| Compound | System | Theory | Remark | ¹⁷O C_Q [MHz] |
|---|---|---|---|---|
| amorphous InGaZnO4 | O atom (bonded to 1 In, 1 Ga and 1 Zn at 1.85 to 2.12 Å), melt-quench model no. 3, without defects | LAK on r2SCAN geometries | such values missed their lab check; a learned potential made the glass | 4.72 |